SiSn in Cm
functional: r²SCAN
shortest interatomic distance involving Sn: 2.594 Å